[HSE06] Ca2RuRhN2 [No. 47]: average DOS within approximately ±0.4 eV of the Fermi level = 0.374 states/eV per atom
[mBEEF] ZrPd4Pt4 [No. 8]: average DOS within approximately ±0.4 eV of the Fermi level = 0.854 states/eV per atom
[r²SCAN] LaGdLu2Co4Si4 [Imm2]: average DOS within approximately ±0.4 eV of the Fermi level = 0.521 states/eV per atom, near-EF spin polarization = 0.81 %, Hill shear modulus = 49.93 GPa, VRH Young's modulus = 122.2 GPa, highest Gamma-point phonon wavenumber of the calculated cell = 395.0 cm^-1, maximum spin magnetic moment on a single atom = 7.148 μB
[r²SCAN] NbCu [No. 10]: average DOS within approximately ±0.4 eV of the Fermi level = 0.803 states/eV per atom, highest Gamma-point phonon wavenumber of the calculated cell = 278.9 cm^-1
[PBEsol] WCuIrRh [No. 22]: average DOS within approximately ±0.4 eV of the Fermi level = 0.481 states/eV per atom
[r²SCAN] GeCSi6 [No. 6]: average DOS within approximately ±0.4 eV of the Fermi level = 0.081 states/eV per atom, highest Gamma-point phonon wavenumber of the calculated cell = 685.0 cm^-1, mixing enthalpy with respect to P2/m GeSi3 and P2/m CSi3 = 13.18 meV per atom
[r²SCAN] Nb3Te4 [P63/m]: average DOS within approximately ±0.4 eV of the Fermi level = 0.417 states/eV per atom
[r2SCAN+rVV10] Sn2PbGeSe8 [No. 10], strained +1.5% in shear between [100] and [010]: average DOS within approximately ±0.4 eV of the Fermi level = 0.482 states/eV per atom
[r²SCAN] ZrTi2AgN [No. 123]: average DOS within approximately ±0.4 eV of the Fermi level = 0.739 states/eV per atom
[PBEsol] ZrTi5O3 [P31m]: average DOS within approximately ±0.4 eV of the Fermi level = 0.445 states/eV per atom, Hill shear modulus = 103.3 GPa, VRH Young's modulus = 262.3 GPa, highest Gamma-point phonon wavenumber of the calculated cell = 514.5 cm^-1, mixing enthalpy with respect to P-3m1 Ti2O and P-3m1 Zr2O = 41.66 meV per atom, isotropic Poisson ratio (VRH) = 0.270
[N12] ZnPbSb2 [No. 122]: average DOS within approximately ±0.4 eV of the Fermi level = 0.193 states/eV per atom
[r²SCAN] Ta6C5 [No. 12], -1% equibiaxial strain in (001): average DOS within approximately ±0.4 eV of the Fermi level = 0.304 states/eV per atom, E_strained − E_unstrained = 4.017 meV per atom, average in-plane stress (tensile positive) = -5.559 GPa